alpha-MoB2 was studied in PBEsol+DMFT, where its maximum long-time d-shell magnetic moment in the paramagnetic phase equals 0.156 Bohr magnetons, its largest unscreened (instantaneous) d-shell local moment equals 1.742 Bohr magnetons and its ratio of the quasiparticle effective mass to the band mass equals 1.130.
Ni2PtCo3 (No. 156) was studied in PBEsol+DMFT, where its maximum long-time d-shell magnetic moment in the paramagnetic phase equals 1.308 Bohr magnetons, its largest unscreened (instantaneous) d-shell local moment equals 1.786 Bohr magnetons and its ratio of the quasiparticle effective mass to the band mass equals 2.872.
NiCo2Pt6Mg3 (No. 12) was studied in PBEsol+DMFT, where its maximum long-time d-shell magnetic moment in the paramagnetic phase equals 1.566 Bohr magnetons, its largest unscreened (instantaneous) d-shell local moment equals 1.877 Bohr magnetons and its ratio of the quasiparticle effective mass to the band mass equals 3.401.
Within PBEsol+DMFT, PtRuW2 (No. 47) is found to have a maximum long-time d-shell magnetic moment in the paramagnetic phase of 0.037 Bohr magnetons, a largest unscreened (instantaneous) d-shell local moment of 1.515 Bohr magnetons and a ratio of the quasiparticle effective mass to the band mass of 1.034.
MoAlSi (Fdd2) was studied in PBEsol+DMFT, where its maximum long-time d-shell magnetic moment in the paramagnetic phase equals 0.176 Bohr magnetons, its largest unscreened (instantaneous) d-shell local moment equals 1.734 Bohr magnetons and its ratio of the quasiparticle effective mass to the band mass equals 1.123.
Within PBEsol+DMFT, PtCo3N (No. 221) (+2% (001) biaxial strain) is found to have a maximum long-time d-shell magnetic moment in the paramagnetic phase of 0.995 Bohr magnetons, a largest unscreened (instantaneous) d-shell local moment of 1.682 Bohr magnetons and a ratio of the quasiparticle effective mass to the band mass of 2.604.
Within PBEsol+DMFT, PdTeSe (No. 31) is found to have a maximum long-time d-shell magnetic moment in the paramagnetic phase of 0.046 Bohr magnetons, a largest unscreened (instantaneous) d-shell local moment of 0.831 Bohr magnetons and a ratio of the quasiparticle effective mass to the band mass of 1.056.
Within PBEsol+DMFT, RuHfBaAs2 (No. 119) (lattice fixed to that of BaTaRuAs2) is found to have a maximum long-time d-shell magnetic moment in the paramagnetic phase of 0.204 Bohr magnetons, a largest unscreened (instantaneous) d-shell local moment of 1.512 Bohr magnetons and a ratio of the quasiparticle effective mass to the band mass of 1.164.
SnAl3Co4 (No. 123) (lattice fixed to that of Co4Al3Ge) was studied in PBEsol+DMFT, where its maximum long-time d-shell magnetic moment in the paramagnetic phase equals 0.263 Bohr magnetons, its largest unscreened (instantaneous) d-shell local moment equals 1.306 Bohr magnetons and its ratio of the quasiparticle effective mass to the band mass equals 1.499.
V2NbTiN4 (No. 156) was studied in PBEsol+DMFT, where its maximum long-time d-shell magnetic moment in the paramagnetic phase equals 0.314 Bohr magnetons, its largest unscreened (instantaneous) d-shell local moment equals 1.810 Bohr magnetons and its ratio of the quasiparticle effective mass to the band mass equals 1.330.
NbTaAsSb (No. 25) was studied in PBEsol+DMFT, where its maximum long-time d-shell magnetic moment in the paramagnetic phase equals 0.000 Bohr magnetons and its largest unscreened (instantaneous) d-shell local moment equals 1.765 Bohr magnetons.
PdMn2V3 (No. 123) was studied in PBEsol+DMFT, where its maximum long-time d-shell magnetic moment in the paramagnetic phase equals 0.256 Bohr magnetons, its largest unscreened (instantaneous) d-shell local moment equals 1.927 Bohr magnetons and its ratio of the quasiparticle effective mass to the band mass equals 1.304.
Co2PdPtNi8 (C2/m) was studied in PBEsol+DMFT, where its maximum long-time d-shell magnetic moment in the paramagnetic phase equals 1.526 Bohr magnetons, its largest unscreened (instantaneous) d-shell local moment equals 1.852 Bohr magnetons and its ratio of the quasiparticle effective mass to the band mass equals 2.999.
Within PBEsol+DMFT, Rh3AsP (No. 24) is found to have a maximum long-time d-shell magnetic moment in the paramagnetic phase of 0.057 Bohr magnetons, a largest unscreened (instantaneous) d-shell local moment of 1.182 Bohr magnetons and a ratio of the quasiparticle effective mass to the band mass of 1.105.
AuCoBa2N (No. 123) (at 4.5 GPa) was studied in PBEsol+DMFT, where its maximum long-time d-shell magnetic moment in the paramagnetic phase equals 0.579 Bohr magnetons, its largest unscreened (instantaneous) d-shell local moment equals 1.579 Bohr magnetons and its ratio of the quasiparticle effective mass to the band mass equals 1.668.
Within PBEsol+DMFT, RhAlW2 (No. 25) is found to have a maximum long-time d-shell magnetic moment in the paramagnetic phase of 0.052 Bohr magnetons, a largest unscreened (instantaneous) d-shell local moment of 1.245 Bohr magnetons and a ratio of the quasiparticle effective mass to the band mass of 1.026.